Calculated properties

Q: What does hybrid DFT (HSE06) give for Tc on Al's site in wurtzite AlN [P63mc] (charge +2, spin 1, about C3v symmetry, nucleus: N with 4 Al at 1.88 to 1.96 Å, 2.92 Å from the atom with the most spin)?
A: The ¹⁴N isotropic hyperfine coupling constant is -0.56 MHz, the ¹⁴N anisotropic hyperfine constant b (A∥ = a + 2b) is 0.09 MHz, the quadrupolar coupling constant C_Q for nitrogen-14 is 0.57 MHz, the η is 0.00, the site spin magnetisation (Voronoi-cell integration) is -0.005 electrons and the spin-up minus spin-down p occupation in the atom's PAW sphere is -0.004 electrons.